When cubic HgBaNaAs (space group F-43m, no. 216) is calculated with PBEsol (remark: doubtful), the reciprocal of the direction-averaged inverse hole effective mass is 1.213 m_0.

We ran r2SCAN on Ba2Sr2SbBr5 (space group Immm) and found that its reciprocal of the direction-averaged inverse hole effective mass is 0.670 m_0, its maximum zone-centre phonon frequency ω_max of the modelled cell is 142.7 cm^-1 and its energy relative to the composition-weighted average of Sr4SbBr5 and Ba4SbBr5 in their C2/m forms is -20.43 meV atom⁻¹.

When monoclinic Mg3CaH4N4 (space group P2, no. 3) is calculated with AM05 (remark: doubtful), the reciprocal of the direction-averaged inverse hole effective mass is 1.872 m_0.

When KBa2BiO (space group P4/mmm) is calculated with BLYP+D3, the reciprocal of the direction-averaged inverse hole effective mass is 0.145 m_0.

We ran PBEsol on orthorhombic AlInSrTe2Se2 (space group Pnc2, no. 30) and found that its reciprocal of the direction-averaged inverse hole effective mass is 0.737 m_0, its Hill shear modulus is 15.27 GPa, its aggregate Young's modulus Y (VRH) is 38.52 GPa, its maximum zone-centre phonon frequency ω_max of the modelled cell is 353.0 cm^-1, its energy relative to the composition-weighted average of SrInAlTe4 and SrInAlSe4 in their P4/nbm forms is 17.53 meV atom⁻¹ and its VRH Poisson's ratio is 0.261.

We ran PBEsol+U on rhombohedral Zn2KBO3Br2 (space group R32, no. 155) (remark: doubtful) and found that its reciprocal of the direction-averaged inverse hole effective mass is 2.164 m_0.

When monoclinic HgAg2SiSTe3 (space group Cm, no. 8) is calculated with PBEsol+U, the reciprocal of the direction-averaged inverse hole effective mass is 0.144 m_0.

When orthorhombic Zn2K2RbCsO4 (space group Amm2, no. 38) is calculated with r2SCAN (remark: doubtful), the reciprocal of the direction-averaged inverse hole effective mass is 1.662 m_0.

We ran OFR2 on tetragonal GaAlNa2S4 (space group I-4, no. 82) and found that its reciprocal of the direction-averaged inverse hole effective mass is 0.736 m_0.

We ran r2SCAN on monoclinic SnCdSr4P2As2 (space group Pm, no. 6) (remark: doubtful) and found that its reciprocal of the direction-averaged inverse hole effective mass is 0.342 m_0.

When trigonal CdLiKTe2 (space group P3m1, no. 156) is calculated with r2SCAN, the reciprocal of the direction-averaged inverse hole effective mass is 0.497 m_0.

We ran LDA on tetragonal TlNa2PSe4 (space group I-42m, no. 121) (remark: doubtful) and found that its reciprocal of the direction-averaged inverse hole effective mass is 0.937 m_0.

When monoclinic BaAsBS4 (space group C2/m, no. 12) is calculated with WC (remark: doubtful), the reciprocal of the direction-averaged inverse hole effective mass is 1.355 m_0.

We ran r2SCAN on trigonal Zn4SSeTe2 (space group P3m1, no. 156) and found that its reciprocal of the direction-averaged inverse hole effective mass is 0.305 m_0.

We ran r2SCAN on rhombohedral Sn3ZrS5Se3 (space group R3m, no. 160) and found that its reciprocal of the direction-averaged inverse hole effective mass is 0.508 m_0.

When BaSrCa2Bi2O (space group I4mm) is calculated with PBEsol, the reciprocal of the direction-averaged inverse hole effective mass is 0.161 m_0, the Hill shear modulus is 26.54 GPa, the aggregate Young's modulus Y (VRH) is 65.40 GPa, the elastic constant C11 is 82.17 GPa and the elastic constant C12 is 31.51 GPa.